Calculated properties

When SnO(SO4) in C2/c, No. 15 is calculated with hybrid DFT (HSE06), the formation energy is -1.42 eV/atom.
We ran r²SCAN+rVV10 on BaMg3CdTe5 in P2_13, No. 198 and found that its volumetric mass density is 4.57 g/cm³, its E_hull (compound itself excluded from the hull) is 54 meV/atom and its cohesive energy (E_coh) is 3.24 eV/atom.
We ran hybrid DFT (HSE06) on Ga12SbAs2P9 in I222 and found that its calculated bandgap is 1.93 eV.
When AgZn4S4Cl in P2_13, No. 198 is calculated with hybrid DFT (HSE06), the calculated bandgap is 2.61 eV.
When a hexagonal MnFeP(10-11) slab in P-62m, No. 189 is calculated with DFT (r2SCAN), the WF is 3.96 eV.
When a LiMnSe2(213) slab in I-42d, No. 122 is calculated with DFT (r2SCAN), the surface formation energy is 0.38 J m⁻².
When Bi3Mg2Br4 in P3, No. 143 (spin-paired calculation) is calculated with r²SCAN+rVV10, the volumetric mass density is 5.80 g/cm³ and the cohesive energy (E_coh) is 3.01 eV/atom.
When YScGe2 in Amm2, No. 38 is calculated with r²SCAN+rVV10, the V/N is 20.8 A^3/atom.
We ran r²SCAN+rVV10 on Sr2MgGeTe in P63/mmc and found that its modulus of rigidity is 29 GPa and its E-modulus is 69 GPa.
We ran hybrid DFT (HSE06) on EuZn15Ge16As24P8 in P1, No. 1 and found that its calculated bandgap is 1.14 eV.
We ran DFT (r2SCAN) on Ca3Mg8RuRh3 in I4/mmm, No. 139 and found that its net spin moment is 0.00 μB/atom.
We ran DFT (r2SCAN) on a delafossite CuInO2(01-12) slab and found that its ionization potential is 4.91 eV.
We ran r²SCAN+rVV10 on BaLa5AlO2Te in P4/mmm, No. 123 and found that its net spin moment is 0.00 μB/atom.
We ran r²SCAN+rVV10 on neutral V_Sb in LiSbTe2 in R-3m, No. 166 (in the antimony-rich limit) and found that its defect formation enthalpy ΔHf is 1.23 eV.
When interstitial H in Zr6Ni16Ge7 in Fm-3m is calculated with DFT (r2SCAN) (remark: in a cell of 29 atoms), the interstitial hydrogen binding energy is 0.76 eV and the ΔV on adding one H atom is 0.3 Å3.
When Bi4Ge5HO14(BO3) in P1, No. 1 is calculated with r²SCANh, the net spin moment is 0.00 μB/atom.
We ran DFT (r2SCAN) on an AgTi3Se6(2-1-11) slab in P-31m, No. 162 and found that its surface formation energy is 0.31 J m⁻².
We ran r²SCAN+rVV10 on a Li2MgSnSe4(111) slab in Aem2, No. 39 and found that its surface formation energy is 0.52 J m⁻².
We ran DFT (r2SCAN) on an Y3Pd3Ga8(001) slab in Immm, No. 71 and found that its r2SCAN E_ads(H2, molecular) is -0.19 eV.
We ran DFT (r2SCAN) on Ta3W4C2 in I4/mmm, No. 139 and found that its formation energy is -0.29 eV/atom.
When BaRh3IrAl4 in P4/nmm, No. 129 is calculated with r²SCAN+rVV10, the formation energy is -0.95 eV/atom.
We ran evGW0 from r²SCAN on Na2WO4 in Fd-3m, No. 227 and found that its minimum vertical QP gap in eigenvalue-only self-consistent GW with fixed W (evGW0) is 8.17 eV.
When BaPa2O6 in P-31m, No. 162 is calculated with DFT (r2SCAN), the net spin moment is 0.00 μB/atom.
When a ThPtGe(100) slab in F-43m, No. 216 is calculated with DFT (r2SCAN), the WF is 3.54 eV.